Computed values

| formula | space group | case | method | remark | result |
|---|---|---|---|---|---|
| (101̄0) surface of AlN, capped with one F per top-layer Al and one H per top-layer N, after removal of 4.3 N per nm² with 3 F put in place of each | - | 0.93 nm² cell | r²SCAN+rVV10 | a rebuilt layer, which a real surface needn't reach | shift of the vacuum level from the unmodified surface (against the potential deep in the slab) 0.25 eV |
| polar orthorhombic HfO₂ | Pca2₁ | defect pair of a C-for-O substitution and a C-for-O substitution, charge -1, spin 1/2, on the O site with 4 Hf at a mean 2.18 Å and the O site with 4 Hf at a mean 2.18 Å, about C1 symmetry, nucleus: Hf with 6 O at 2.03 to 2.86 Å and 2 C at 2.16 to 2.19 Å, 2.19 Å from the atom with the most spin | r²SCAN on HSE06 geometries | hardly checked against measurements for such a metal; the electron may be partly the host's own; the orbital term is left out, and may be large; the isotropic part lacks core polarization | isotropic ¹⁷⁷Hf hyperfine coupling a -15.8 MHz; axial ¹⁷⁷Hf hyperfine coupling b (A∥ = a + 2b) -0.71 MHz |
| fluorinated α-Al2O3(0001), with 10.2 F per nm² | - | top Al atom (originally bonded to 3 F and 3 O) carrying 1 en (en = ethylenediamine), in a rebuilt form of the surface, 1.37 nm² cell | r²SCAN+rVV10 | a state may be metastable; the surface has many rebuilt forms, and lower ones may exist | Bader charge of the Al atom 2.60 e; total Bader charge of the ligands 0.09 e; outward displacement of the Al atom 0.06 Å; length of the Al atom's shortest bond to the surface 1.79 Å; number of the Al atom's remaining bonds to the surface 5 |
| near-interface V_Ga at the Al₂O₃/In₀.₅Ga₀.₅As(001) interface, As-terminated | - | 2.4 Å into the In0.5Ga0.5As from interface 1, the upper As-terminated (001) face of In0.5Ga0.5As against Al2O3, at a site bonded to 4 As | HSE | one site in one model; one charge is only metastable; the defect moves or rebonds away from this site; includes a wider rearrangement of the stack; not converged with the cell's size; a lower state of another sort isn't counted; this method missed its lab check | transition level above valence band of In0.5Ga0.5As (+1/0) 0.74 eV; transition level below conduction band of In0.5Ga0.5As (+1/0) -0.22 eV; transition level above valence band of amorphous Al2O3 (+1/0) 4.81 eV; transition level below conduction band of amorphous Al2O3 (+1/0) 0.63 eV |